formula, space group, method, remark, result, experiment
CaHf(BO3)2, R-3, r²SCAN, -, density 4.97 g/cm³; energy above competing phases -2 meV/atom; cohesive energy 6.98 eV/atom, -
Fe2O3, No. 12, HSE, -, calculated band gap 3.31 eV, "Fe2O3 (hematite, R-3c): band gap 2.2 eV (direct)"
Sc5ZrC4(100) surface, No. 12, r²SCAN, "on (100), next to Sc", energy of H2's fragments side by side in r2SCAN -2.38 eV, -
Ca3V12SbO32, No. 8, HSE, the magnetic order is undecided, net moment 0.10 μB/atom, -
Ag4TiSnS6, No. 143, r²SCAN+rVV10, -, bulk modulus 76 GPa, -
Ti2SnN, No. 59, r²SCAN, -, net moment 0.00 μB/atom, -
C49 TiSi2(130) surface, No. 63, GGA-PBEsol, -, surface energy 1.94 J/m2, -
BaSn2TeSe2(01-13) surface, No. 164, r²SCAN+rVV10, -, surface energy 0.33 J/m2, -